| Crystal | Case | Functional | Remark | Effective d33 of a film clamped by its substrate, along the film normal [pm/V] |
|---|---|---|---|---|
| Pca2₁ Hf0.5Zr0.5O2 with 6.25% Gd on cation sites, compensated by vacancies on 1.56% of O sites | one Hf15Zr15Gd2O63 quasi-random supercell as a single-domain (111) film, equibiaxial strain of +2%, Voigt axes set with 1 on the long axis and 3 on the polarization vector counted from the fluorite structure | PBEsol | not checked against measurements | 0.25 |